Calculated properties

Calculations on an unsupported 8-cation-layer HfO2 (112) slab cleaved from the tetragonal P42/nmc phase (indexed on a 3.6 × 3.6 × 5.2 Å cell, with 3 NH3 taken up on each face per 36 Å² cell) with LDA on r²SCAN+rVV10 geometries (remark: not checked against measurements; the film left that phase as it relaxed, and what it became depends on the search; some molecules are loosely bound and turn easily; sensitive to the arrangement of H) yield a magnitude of the difference between its faces' vacuum levels of 0.00 eV.
Calculations on a substitutional Te atom in silicon-I (charge +1, spin 1/2, about Td symmetry, nucleus: Si with 4 Si at 2.36 Å, 4.26 Å from the atom with the most spin, mean of 12 alike) with DD-PBE0 on HSE06 geometries (remark: probably depends on the cell's size; sensitive to the k-mesh) yield a net spin on the atom (in its Voronoi cell) of 0.002 electrons.
Calculations on self-trapped holes (a peroxide at charge +2) in amorphous InGaZnO4 (on atoms within a few Å of an O site at the top of the valence band, originally bonded to Zn at 1.91 Å, In at 2.04 Å, In at 2.10 Å) with DD-PBE0 (remark: a learned potential made the glass; not checked against measurements, and a related check on crystals missed; a single hole may be bound too weakly; one site in one model) yield an effective correlation energy U of -0.60 eV.
With r²SCAN+rVV10, we obtain for a 5-layer stack of WS2 in AbA BcB AbA BcB CbC stacking (sites lettered from the bottom, anions in capitals) (remark: not checked against measurements) a valence band maximum relative to the vacuum above (at Γ) of -5.343 eV, a share of the valence band maximum on layer 1 from the bottom of 6 %, a share of the valence band maximum on layer 2 from the bottom of 26 %, a share of the valence band maximum on layer 3 from the bottom of 35 %, a share of the valence band maximum on layer 4 from the bottom of 27 % and a share of the valence band maximum on layer 5 from the bottom of 6 %.
With HSE06 ΔSCF on r²SCAN+rVV10 geometries, we obtain for a C atom (in C2H5S; bonded to 3 H and C) of reacted EtSH (split into C2H5S (on Si) and H (on O)) on dried amorphous SiO2 surface with strained, exposed Si and a free OH density of 1.4 nm⁻² (coverage 0.69 per nm²) (remark: not checked against measurements; one small patch, and a learned potential made the glass; the surface is metastable, as it has a lower form; other products may be lower) a core-level C 1s binding-energy shift (relative to C bonded to 3 H and C in gaseous EtSH) of -0.91 eV.
With LAK on r²SCAN geometries, we obtain for an O atom (neighbours Zn at 1.91 Å (which has 5 O), Zn at 2.01 Å (4 O), Zn at 2.04 Å (5 O), Zn at 2.09 Å (4 O); 2.38 Å from the defect) at interstitial H (charge 0; as H on metal; nearest metals Zn at 1.8 Å, Zn at 1.9 Å, Zn at 2.6 Å, Ga at 2.6 Å and Zn at 3.0 Å) in In-Ga-Zn oxide (amorphous, 2:1:3 metal atomic ratio) (remark: a learned potential made the glass; the structure isn't a minimum in HSE06; this form is never the stable one in HSE06) an isotropic ¹⁷O hyperfine coupling of -59.7 MHz, a principal ¹⁷O hyperfine value (smallest in size) of -42.6 MHz, a principal ¹⁷O hyperfine value (middle in size) of -42.7 MHz and a principal ¹⁷O hyperfine value (largest in size) of -94.0 MHz.
With r²SCAN+rVV10, we obtain for NH3 adsorbed on bare tetragonal SrTiO3(001) with SrO termination (coverage 0.83 per nm², intact) (remark: the real surface's reconstruction is left out) a net Bader charge on the adsorbate of -0.05 e and a vacuum level shift on adsorption of 0.02 eV.
With LDA on r²SCAN+rVV10 geometries, we obtain for an unsupported 8-cation-layer Hf0.5Zr0.5O2 (111) slab cleaved from the monoclinic P21/c phase (Hf and Zr in alternate planes, with 4 H2O taken up on each face per 49 Å² cell) (remark: not checked against measurements; sensitive to the arrangement of H) a magnitude of the difference between its faces' vacuum levels of 0.13 eV.
With r²SCAN-D4//ωB97X-D3(BJ), we obtain for e + Nb(SH)2 → SH + Nb(SH)+ + 2e (dissociative ionization, gas phase) (remark: not checked against measurements) a thermochemical threshold energy at 0 K of 10.76 eV.
Calculations on the reaction [C6H17N2Si]* + RuCpEt(CO)2 → [C6H17N2Si]Ru(C5H5)Et(CO)* + CO (RuCpEt(CO)2 = dicarbonyl(cyclopentadienyl)(ethyl)ruthenium) at a full inhibitor layer of bis(dimethylamino)dimethylsilane (bound by SiMe2(NMe2)2 → SiC6H17N2* + ½ H2; 1.9 per nm²) on clean (0001) surface of ruthenium (1.57 nm² cell) with rev-vdW-DF2//r²SCAN+rVV10 (remark: not checked against measurements; an unconfirmed saddle) yield a transition-state energy (relative to the separated reactants) of 1.83 eV and an activation barrier (from the adsorbed state) of 2.35 eV.
With r²SCAN ΔSCF on HSE06 geometries, we obtain for an O atom (bonded to 2 Si at 1.62 to 1.72 Å with an angle of 151°; 1.7 Å from the defect's centre; 0.2 Å into the amorphous SiO2 from the Si/SiO2 interface at the channel's upper face) at a Si dangling bond (backed by two Si and one O) (charge -1; at the Si/SiO2 interface at the channel's upper face) in a stack of HfO2/N-incorporated SiO2 on (001) silicon (remark: atoms' shifts narrowly missed their lab check; one small model of the interface) a core-level O 1s binding-energy shift (relative to the mean line inside the amorphous SiO2 on the channel's upper face without the defect) of -1.86 eV.
Calculations on C15 ZrMo2 (Fd-3m) (r2SCAN structure) with r²SCAN with spin–orbit coupling + Boltzmann transport with a constant relaxation time (remark: the same calculation in r2SCAN missed its lab check on Hall coefficients for a constant mean free path) yield an ordinary weak-field Hall coefficient at 295 K (negative if electron-like) of 1.14 ×10⁻¹⁰ m³/C.